{"formula": "alpha-quartz GeO2", "sg": "P3121, no. 152", "case": "Al dopant on a Ge site adjacent to a F dopant on an O site, global-minimum configuration found for each charge state", "xc": "HSEsol", "remark": "not checked against measurements", "Ω_rel for q = +1 with E_F at the valence-band maximum [Å³]": 0.7, "relaxation volume at charge +1, Fermi level at the bottom of the conduction band [Å³]": 7.8}
{"formula": "ZnO", "case": "Mo dopant on a Zn site, charge +3, spin 1/2, about Cs symmetry, nucleus: Zn with 4 O at 1.95 to 2.09 Å, 3.46 Å from the atom with the most spin, mean of 2 alike", "xc": "r2SCAN on HSE06 geometries", "C_Q(⁶⁷Zn) [MHz]": 18.2, "spin density integrated over the atom's Voronoi cell [electrons]": 0.007}
{"formula": "SiO2/Si(110)", "case": "interstitial H (charge -1; 2.6 Å into the Si from the interface; nearest its centre are H at 0.0 Å, Si at 1.7 Å and Si at 2.4 Å) in a stack", "xc": "PBEsol on HSE06 geometries", "remark": "atoms' shifts narrowly missed their lab check; one small model of the interface", "initial-state Si 2p BE with the defect minus that without it, for one atom 2.8 Å from the defect center [eV]": -0.32, "initial-state Si 2p BE with the defect minus that without it, for one atom 2.9 Å from the defect center [eV]": -0.30, "initial-state Si 2p BE with the defect minus that without it, for one atom 3.0 Å from the defect center [eV]": -0.31, "initial-state O 1s BE with the defect minus that without it, for one atom 3.4 Å from the defect center [eV]": -0.90, "initial-state O 1s BE with the defect minus that without it, for one atom 3.9 Å from the defect center [eV]": -0.36, "initial-state O 1s BE with the defect minus that without it, for one atom 4.0 Å from the defect center [eV]": -0.37}
{"formula": "interstitial O at the interfaces of SiO2 on both polar surfaces of GaN", "case": "0.2 Å into the GaN from interface 1, the Ga face, (0001), of GaN against SiO2, bonded to 2 Ga + 1 N at charge +2, bonded to 3 Ga at charge -2", "xc": "HSE06", "remark": "one site in one model; a metastable level; this method missed its lab check", "-1/-2 CTL referenced to the VBM of amorphous SiO2 [eV]": 3.12, "depth of the (-1/-2) defect level below the conduction band edge of amorphous SiO2 [eV]": 4.35}
{"formula": "Al-site Ga near the a-Al2O3/a-InGaZn4O7 interface", "case": "5.1 Å into the amorphous Al2O3 from interface 2, at a site bonded to 5 O, Fermi level at the VBM of amorphous InGaZn4O7, against α-Ga and fcc Al", "xc": "r2SCAN", "remark": "one site in one model; not checked against measurements", "E_f (q = 0) [eV]": 2.95}
{"formula": "decomposition of surface-bound CH3CH2OH to surface-bound CH2CH2OH and H on Ru(0001) with 5.9 coadsorbed Cl atoms per nm²", "case": "supercell area of 1.02 nm²", "xc": "harmonic transition-state theory on RPBE//rev-vdW-DF2", "remark": "the barrier may be too high, as the path starts above the reactants' lowest state", "base-10 logarithm of the forward reaction rate constant in s⁻¹ at 200 °C": -0.7, "base-10 logarithm of the forward reaction rate constant in s⁻¹ at 300 °C": 1.4, "base-10 logarithm of the forward reaction rate constant in s⁻¹ at 400 °C": 2.9, "base-10 logarithm of the per-site reverse rate constant in s⁻¹ at 300 °C and unit coverages": 8.7}
{"formula": "reactant complex of the gas-phase protolysis Ti(N(CH3)2)2Cl2 + CH3OH → Ti(N(CH3)2)(CH3O)Cl2 + HN(CH3)2", "case": "spin multiplicity 1", "xc": "PBE0-D3(BJ)//ωB97X-D3(BJ)", "remark": "not checked against measurements", "relative enthalpy ΔH at 298 K (isolated reactants taken as zero) [kJ/mol]": -35.7}
{"formula": "[Ta(C5H9NO2)(OH)5] dissolved in water", "case": "octahedral, singlet, ligand bound by 1 carboxyl O, protonated at amine N; ligand, in any protonation state: L-prolinate", "xc": "B3LYP-D4/C-PCM with no outer waters", "O–H bond length for the most positively charged H [Å]": 0.969, "zero-point energy [kJ/mol]": 556.1, "tantalum coordination number (CN)": 6}
{"formula": "a single Ir adatom on Mo(100)", "xc": "transition-state theory on r2SCAN+rVV10 with PBEsol's prefactor", "remark": "this method missed its lab check on barriers; the slab's magnetism may be an artefact; the prefactor is assumed, and may be tenfold off", "rate per path of the adatom exchange mechanism with a surface-layer atom at 25 °C [s⁻¹]": 5.3e-07, "rate per path of the adatom exchange mechanism with a surface-layer atom at 100 °C [s⁻¹]": 0.0029, "rate per path of the adatom exchange mechanism with a surface-layer atom at 250 °C [s⁻¹]": 51, "rate per path of the adatom exchange mechanism with a surface-layer atom at 400 °C [s⁻¹]": 12000}
{"formula": "In-Ga-Zn oxide (amorphous, 5:1:6 metal atomic ratio)", "case": "Zn atom (with a share of the trapped electrons; neighbours O at 1.95, 1.97 and 2.12 Å; nearest metal Zn at 2.60 Å; 1.74 Å from the defect) at an O vacancy (charge 0; the missing O was bonded to 4 Zn; nearest metals Zn at 1.5 Å, Zn at 1.6 Å, Zn at 1.7 Å, Zn at 2.9 Å and Zn at 3.2 Å)", "xc": "HSE06 on r2SCAN geometries", "remark": "such values missed their lab check; a learned potential made the glass", "⁶⁷Zn quadrupolar coupling constant C_Q [MHz]": 20.0, "η_Q": 0.26}
{"formula": "In-Ga-Zn oxide (amorphous, 2:1:3 metal atomic ratio)", "case": "In atom (bonded to 6 O at 2.09 to 2.24 Å), sample 4, generated by quenching, no defect introduced", "xc": "r2SCAN", "remark": "such values missed their lab check, which had only other elements; a learned potential made the glass", "nuclear quadrupole interaction constant C_Q(¹¹⁵In) [MHz]": -152, "η_Q": 0.56}
{"formula": "MgO", "case": "Ga dopant on a Mg site adjacent to a Ti dopant on a Mg site, charge -1, spin 1, about C2v symmetry, nucleus: O with 4 Mg at 1.90 to 2.11 Å and 1 Ti at 2.16 Å, 2.16 Å from the atom with the most spin, mean of 2 alike", "xc": "HSE06", "¹⁷O A-tensor eigenvalue of smallest magnitude [MHz]": 2.54, "¹⁷O A-tensor eigenvalue of intermediate magnitude [MHz]": -3.81, "largest-magnitude principal value of the ¹⁷O hyperfine tensor [MHz]": 4.04, "core-polarisation term of the isotropic ¹⁷O HFCC [MHz]": 1.48}
{"formula": "InAs (F-43m) with Mn on 3.12% of the In sites (5.6×10²⁰ cm⁻³)", "case": "periodic array of neutral dopants, at the undoped r2SCAN+rVV10 lattice, no spin-orbit coupling", "xc": "LAK on r2SCAN geometries", "remark": "not checked against measurements", "Mn character at the bottom of the conduction band [%]": 0.7, "difference in conduction band edge energy between spin channels (minority minus majority) [eV]": 0.016}
{"formula": "Si", "case": "Sn on a lattice site adjacent to a C interstitial, charge -1, Cs symmetry, local vibrational mode: the highest of 4 found about its light atoms", "xc": "r2SCAN", "remark": "the defect has a further local mode, which wasn't calculated", "kinetic energy distribution (KED) fraction for the C atom in the defect": 0.82, "fraction of the mode's kinetic energy on a Si atom 1.79 Å from the defect's C atom (larger fraction of 2 such atoms)": 0.08, "kinetic energy fraction of the mode localized on the smaller contributor of the 2 Si neighbors at 1.79 Å from the defect C": 0.05, "fraction of the mode's kinetic energy on a Si atom 1.76 Å from the defect's C atom": 0.04, "displacement angle θ relative to ⟨111⟩ (defect C) [°]": 16}
{"formula": "decomposition of chemisorbed or physisorbed SiHF to surface-bound SiH and F on Si/Ti-terminated Ti5Si3(0001)", "xc": "optB88-vdW//rev-vdW-DF2", "remark": "the same calculation in rev-vdW-DF2 missed its lab check; the program warned about an electronic state; the barrier may be too low, as DFT didn't follow the whole path", "activation energy from the adsorbed reactant [eV]": 0.17}
{"formula": "clean (0001) surface of cobalt", "case": "O atom (bonded to H and C, and to Co of the surface) of intact adsorbed BuOH, θ = 1.19 nm⁻²", "xc": "r2SCAN on r2SCAN+rVV10 geometries", "initial-state Bader charge of O (no core hole) [e]": -1.20, "atoms-in-molecules (AIM) charge on O with the core vacancy present and its charge counted [e]": -0.94, "screening electrons gained by the adsorbate with the core hole (Bader count, which overstates charge transfer)": 0.41}